Simulation summary

When CoMnSSe in R3m is calculated with PBE+rVV10L, the net magnetization is 0.27 Bohr magnetons per atom.